* gas-phase TS for protolytic formation of PtF<sub>5</sub>I from PtF<sub>6</sub> and HI with release of HF, step 2 of 2 along the triplet reaction coordinate: ωB97X-D3(BJ) H-F internuclear distance for the bond formed in going from reactants to products 0.96 Å, bond order (Mayer) of the H–F bond formed on going from reactants to products 0.87
* the gas-phase addition RuOF4 + HF → Ru(OH)F5: ωB97X-D3(BJ) (remark: spin-contaminated) H–F distance in the product (broken bond) 2.28 Å, H–F Mayer bond order in the product (broken bond) 0.00, product Ru-F bond length (bond formed by the reaction) 1.85 Å, MBO(Ru–F) for the new bond in the product 0.84, product H-O bond length (bond formed by the reaction) 0.99 Å, MBO(H–O) for the new bond in the product 0.91
* gas-phase transition state for the protolysis RuOF<sub>4</sub> + (CH<sub>3</sub>)<sub>3</sub>CNH<sub>2</sub> → RuO((CH<sub>3</sub>)<sub>3</sub>CNH)F<sub>3</sub> + HF, singlet-state reaction: ωB97X-D3(BJ) forming H–F bond length 1.14 Å, Mayer bond order of the incipient H···F bond 0.53
* TS for gas-phase protolytic ligand exchange between RuF5 and (CH3)3CNH2 forming Ru((CH3)3CNH)F4 with release of HF, quartet pathway: ωB97X-D3(BJ) forming H–F bond length 0.99 Å, Mayer bond order of the incipient H···F bond 0.78
* reaction of PtF<sub>6</sub> with PH<sub>3</sub> to form Pt(PH<sub>2</sub>)F<sub>5</sub> and HF in the gas phase: ωB97X-D3(BJ) d(H–F) of the new bond in the second product 0.93 Å, Mayer bond order between the newly bonded H and F atoms in the second product 0.97
* encounter complex in the gas-phase silyl-transfer reaction between GaF<sub>3</sub> and SiHCl<sub>3</sub> yielding Ga(SiCl<sub>3</sub>)F<sub>2</sub> and HF, singlet spin state: ωB97X-D3(BJ) H-F internuclear distance for the bond formed in going from reactants to products 2.63 Å, bond order (Mayer) of the H–F bond formed on going from reactants to products 0.00
* gas-phase formation of Zr(SiCl<sub>3</sub>)F<sub>3</sub> and HF from ZrF<sub>4</sub> and SiHCl<sub>3</sub> by silylation: ωB97X-D3(BJ) d(H–F) of the new bond in the second product 0.93 Å, Mayer bond order between the newly bonded H and F atoms in the second product 0.97
* gas-phase TS for protolytic formation of IrCl2F4 from IrClF5 and HCl with release of HF, quartet path, step 2 of 2: ωB97X-D3(BJ) H-F internuclear distance for the bond formed in going from reactants to products 0.95 Å, bond order (Mayer) of the H–F bond formed on going from reactants to products 0.89